Computed values

* HfNbCN (P3m1): GGA-PBE average volume per atom 12 A^3/atom
* CdHfO3 (R3c, No. 161): SevenNet-0+D3(BJ) (machine-learned potential) average volume per atom 13 A^3/atom
* Li2CoCl4 (Cmmm, No. 65): MACE-MPA-0 (machine-learned potential) average volume per atom 20 A^3/atom
* HfZrTiN3 (Imm2, No. 44), +1.5% (001) biaxial strain: PET-MAD-S 1.6 (machine-learned potential) average volume per atom 11 A^3/atom